Task: estimate the PBEsol on r²SCAN+rVV10 geometries result for a free-standing (001) film of 4 cation layers cut from tetragonal (P42/nmc) HfO2 (indexed on a 3.6 × 3.6 × 5.2 Å cell, in-plane lattice relaxed, with areas as cut, bare) (remark: not checked against measurements).
Answer: parent-crystal ΔE vs. bulk monoclinic (P21/c) 134.8 meV per cation